Calculated properties

When an antimony-for-silicon substitution (Sb_Si) in sinoite (Si2N2O) (sublattice concentration 1/12) is calculated with PBE+D3(BJ) (remark: doubtful: it includes the strain energy of another functional's geometry), the substitution energy is 6.43 eV.
We ran PBE+D3(BJ) on a lead-for-aluminum substitution (Pb_Al) (site 2 of 3) in Mg5Al3 [Amm2, orthorhombic] (sublattice concentration 1/24) (remark: doubtful: it includes the strain energy of another functional's geometry) and found that its substitution energy is 0.03 eV.
We ran GGA-PBEsol on a fluorine-for-oxygen substitution (F_O) (next to 3 Cu and 1 Zn) in CuZnO2 [P3m1, trigonal] (sublattice concentration 1/18) and found that its substitution energy is -1.27 eV.
When an oxygen-for-carbon substitution (O_C) (next to 4 Ta and 2 V) in VTaC2 [P4/mmm, tetragonal] (sublattice concentration 1/16) is calculated with GGA-PBEsol (remark: doubtful), the substitution energy is -2.92 eV.
We ran DFT-LDA on an antimony-for-germanium substitution (Sb_Ge) (site 6 of 7) in Ge7Sn [P3m1, trigonal] (sublattice concentration 1/28) (remark: doubtful) and found that its substitution energy is 0.48 eV.
When a tellurium-for-antimony substitution (Te_Sb) (site 3 of 5) in Ga3Al3AsSb5 [P1, triclinic] (sublattice concentration 1/10) is calculated with PET-MAD-S 1.6+D3(BJ) (machine-learned potential), the substitution energy is -0.28 eV.
We ran GGA-PBE on a substitutional cobalt atom (Co_Ru) in face-centered cubic Ru (sublattice concentration 1/27) and found that its substitution energy is 0.29 eV.
We ran GGA-PBE on La substituting for Y in YAlO3 [Imma] (1 in 8) (remark: doubtful: it includes the strain energy of another functional's geometry) and found that its substitution energy is 0.46 eV.
We ran GGA-PBEsol on a magnesium-for-lithium substitution (Mg_Li) in CsLiMoO4 [F-43m, cubic] (sublattice concentration 1/4) and found that its substitution energy is 0.90 eV.
When Cl substituting for Se in β-AuSe [C2/m] (1 in 18) is calculated with PBE+D3(BJ), the substitution energy is 0.26 eV.
We ran GGA-PBE on a rubidium-for-cesium substitution (Rb_Cs) in CsHg2 [Fd-3m, cubic] (sublattice concentration 1/8) (remark: doubtful) and found that its substitution energy is -0.02 eV.
We ran MACE-MPA-0 (machine-learned potential) on a phosphorus-for-sulfur substitution (P_S) (site 3 of 4) in GeSb2S4 [R3m, rhombohedral] (sublattice concentration 1/16) (remark: doubtful: it includes the strain energy of another functional's geometry) and found that its substitution energy is 1.00 eV.
When an aluminum-for-zinc substitution (Al_Zn) in Mg5Zn2O7 [C2/m, monoclinic] (sublattice concentration 1/6) is calculated with PET-OMat-S+D3(BJ) (machine-learned potential), the substitution energy is -1.52 eV.
We ran GGA-PBE on a sulfur-for-phosphorus substitution (S_P) in MoP [P3m1, trigonal] ((0001)-oriented, in-plane biaxial strain of -0.8%, 1 of 18 sites doped) and found that its substitution energy is 0.64 eV.
We ran PBE+D3(BJ) on an antimony-for-selenium substitution (Sb_Se) (site 2 of 4) in WMoSe4 [P-3m1, trigonal] (sublattice concentration 1/24) and found that its substitution energy is 2.17 eV.
When a chlorine-for-bromine substitution (Cl_Br) in a sheet of MoAsBr (sublattice concentration 1/12) is calculated with DFT-LDA (remark: doubtful: it includes the strain energy of another functional's geometry), the substitution energy is -0.65 eV.
When a vanadium-for-hafnium substitution in HfTiZr2O8 [I-42m, tetragonal] (sublattice concentration 1/5) is calculated with r2SCAN+D3(BJ) (remark: doubtful: it includes the strain energy of another functional's geometry), the substitution energy is 5.12 eV.
We ran PBE+D3(BJ) on a bromine-for-sulfur substitution (Br_S) in In4Te2SeS [P3m1, trigonal] (sublattice concentration 1/4) and found that its substitution energy is 0.36 eV.
When P substituting for S (site 4 of 4) in Sn2S2SeTe [P1] (1 in 8) is calculated with MACE-MPA-0 (machine-learned potential) (remark: doubtful: it includes the strain energy of another functional's geometry), the substitution energy is 1.54 eV.
When an oxygen-for-nitrogen substitution (O_N) (site 3 of 3) in Sc4AlN5 [R-3m, rhombohedral] (sublattice concentration 1/20) is calculated with GGA-PBE (remark: doubtful: it includes the strain energy of another functional's geometry), the substitution energy is -3.09 eV.
We ran BLYP+D3 on Si substituting for Bi (site 3 of 4) in Bi4I3Br [Cm] (1 in 12) (remark: doubtful: it includes the strain energy of another functional's geometry) and found that its substitution energy is 1.41 eV.
When an antimony-for-germanium substitution (Sb_Ge) in Si6C5Ge [P1, triclinic] (sublattice concentration 1/4) is calculated with r2SCAN meta-GGA (remark: doubtful: it includes the strain energy of another functional's geometry), the substitution energy is 2.58 eV.
When a fluorine-for-carbon substitution (F_C) in TiTaC2 [R-3m, rhombohedral] (sublattice concentration 1/14) is calculated with BLYP (remark: doubtful: it includes the strain energy of another functional's geometry), the substitution energy is -2.20 eV.
We ran r2SCAN meta-GGA on a boron-for-carbon substitution (B_C) (next to 5 Hf and 1 Ti) in Hf2TiC3 [I4/mmm, tetragonal] (sublattice concentration 1/15) and found that its substitution energy is 1.46 eV.
When an antimony-for-tungsten substitution (Sb_W) in WMoS3Te [P3m1, trigonal] (sublattice concentration 1/4) is calculated with r2SCAN+D3(BJ), the substitution energy is 4.55 eV.
We ran PET-OMat-S (machine-learned potential) on a substitutional iron atom (Fe_Ir) in face-centered cubic Ir (sublattice concentration 1/27) and found that its substitution energy is -0.19 eV.
We ran MACE-MPA-0 (machine-learned potential) on a germanium-for-nitrogen substitution (Ge_N) (next to 3 Al and 1 Ga) in GaAlNP [Pm, monoclinic] (sublattice concentration 1/8) and found that its substitution energy is 2.28 eV.
When a tellurium-for-sulfur substitution (Te_S) (site 1 of 3) in a sheet of TaSn2S3Se3 (sublattice concentration 1/9) is calculated with GGA-PBE, the substitution energy is 0.61 eV.
When V substituting for Re in MgTaReZn [F-43m] (1 in 8) is calculated with PET-OMat-S (machine-learned potential), the substitution energy is 1.03 eV.
When a copper-for-platinum substitution (Cu_Pt) in Ti2Pt2SiGe [P-4m2, tetragonal] (sublattice concentration 1/8) is calculated with r2SCAN+rVV10 (remark: doubtful: it includes the strain energy of another functional's geometry), the substitution energy is 2.79 eV.
When a sulfur-for-phosphorus substitution (S_P) in Al4PAs2Sb [Pmm2, orthorhombic] (sublattice concentration 1/4) is calculated with GGA-PBE (remark: doubtful: it includes the strain energy of another functional's geometry), the substitution energy is 0.57 eV.
We ran r2SCAN meta-GGA on a vanadium-for-chromium substitution in W2MoCrN4 [P-3m1, trigonal] (sublattice concentration 1/4) (remark: doubtful) and found that its substitution energy is -3.39 eV.